PtNO₂F₆ in No. 65 was studied in r2SCAN+D3(BJ), where its density of states within about 0.2 eV of the Fermi energy equals 0.548 states/eV per atom, its electron spin polarization in an energy window around EF equals -94.29 % and its largest single-site spin moment (m_max) equals 0.478 μB.

Within DFT-PBEsol, Zr₂GaB in No. 166 (+0.5% (11-20) biaxial strain) is found to have an average volume per atom of 17 A^3/atom.

Within TASK, stannite-type Cu₂HgSiTe₄ (at p = 2 GPa) is found to have a theoretical bandgap energy of 0.6 eV.

ordered Cs₀.₅Rb₀.₅Ag₃Te₂ in No. 12 (uniaxial strain ε = -1.6% along [001]) was studied in DFT-r2SCAN (remark: doubtful: the result may have an error that comes from the set-up or the analysis), where its hole conductivity effective mass (directional harmonic mean) equals 0.536 m₀.